DFT-PBEsol run on post-perovskite IrNaO3, geometry optimized at the r²SCAN level, axis convention a < c < b finished: areal ballistic conductance for transport normal to the (001) plane = 0.445 ×10¹⁵ S/m², areal ballistic conductance for transport normal to the (100) plane = 0.663 ×10¹⁵ S/m², areal ballistic conductance for transport normal to the (010) plane = 0.0540 ×10¹⁵ S/m², areal ballistic conductance for transport normal to the (110) plane = 0.634 ×10¹⁵ S/m², areal ballistic conductance for transport normal to the (101) plane = 0.672 ×10¹⁵ S/m², areal ballistic conductance for transport normal to the (011) plane = 0.367 ×10¹⁵ S/m²
r2SCAN ΔSCF on r2SCAN+rVV10 geometries run on clean Pt(111), surface Pt atom (bonded to 9 Pt, and to Hf of the adsorbate; level with the adsorbate-free surface's top heavy atom; one of 3 alike) beside the adsorbed product of the step HfCl4 → HfCl3* + Cl*, coverage = 0.94/nm2 (remark: its lab check passed, but had no case like this; the program warned about the relaxation's electronic state; the product may have lower forms) finished: Fermi-referenced Pt 4f7/2 XPS binding energy calibrated to a single measured peak = 71.06 eV, Pt 4f7/2 binding energy shift relative to the substrate peak = -0.01 eV, initial-state term of ΔEB(Pt 4f7/2) relative to the substrate line = -0.31 eV, final-state component of the Pt 4f7/2 CLS (referenced to the substrate line) = 0.30 eV
DFT-PBEsol run on rock-salt zirconium(III) nitride, N-site B (B_N) (remark: not checked against measurements) finished: defect relaxation volume = 4.6 Å³, strain derivative of the formation energy under tensile biaxial strain in the (001) plane = -124 meV/%, dE_f/dε (uniaxial stress ∥ [100], tensile ε > 0) = -52 meV/%
DFT (r2SCAN) run on α-quartz silicon(IV) oxide, O–H complex (O_i–H_i), total magnetic moment 0 μB for q = +1 and 1 μB for q = 0, metastable configuration at q = 0 (remark: a lower electronic state was found; such values missed their lab check) finished: Franck–Condon relaxation energy in charge state +1 after a vertical transition from charge state 0 = 2.26 eV, Franck–Condon relaxation energy in charge state 0 after a vertical transition from charge state +1 = 4.67 eV
r2SCAN+rVV10//rev-vdW-DF2 run on an adlayer of atomic P on Si-terminated MnP-type RhSi(011) (axes b < a < c), 1.58 nm² cell (remark: not checked against measurements; lies above a mixture of thinner and denser layers in rev-vdW-DF2) finished: E_f per adsorbate at 5.1 nm⁻² (average, referenced to PH3(g) and H2(g)) = -0.74 eV
r2SCAN+rVV10 run on B adatom on a freestanding h-BN monolayer (remark: not checked against measurements) finished: binding energy of the free neutral atom to the sheet (positive if bound) = 0.67 eV
DFT (r2SCAN) run on interstitial H in amorphous In-Ga-Zn oxide (In:Ga:Zn = 1:2:1), charge -1, as a hydroxyl whose O is bonded to Ga at 1.92 Å, Zn at 2.07 Å, with the next O 2.02 Å from H (remark: a learned potential made the glass; this method's wavenumbers just missed their lab check) finished: O-H stretching mode frequency (harmonic) = 3590 cm⁻¹, R_O-H = 0.971 Å, H Bader charge = 0.57 e
DFT (r2SCAN) run on (31-43) twin boundary in WC-type MoP (remark: not checked against measurements) finished: γGB = 1.794 J/m2, volume expansion per unit grain boundary area = 0.25 Å